trigonal MgHg2 [P-3m1] by r²SCAN+U+rVV10 → magnetic moment 0.00 Bohr magnetons per atom
trigonal Zr6In4C3H2 [P3m1] by r²SCAN → magnetic moment 0.00 Bohr magnetons per atom
monoclinic Ag2HfI2Cl4 [P2/c] by r²SCAN+rVV10 → magnetic moment 0.00 Bohr magnetons per atom
hexagonal Cu3Ge [P63/mmc] by r²SCAN → magnetic moment 0.00 Bohr magnetons per atom
trigonal Zn6Ga10Ge9N26 [P3] by r²SCAN → magnetic moment 0.00 Bohr magnetons per atom
rhombohedral KCa3Pb3Cl13 [R3] by r²SCAN → magnetic moment 0.00 Bohr magnetons per atom
rhombohedral ScHf2TaC4 [R-3m] by r²SCAN → magnetic moment 0.00 Bohr magnetons per atom
hexagonal Nb3GeC2 [P63/mmc] by r²SCAN → magnetic moment 0.00 Bohr magnetons per atom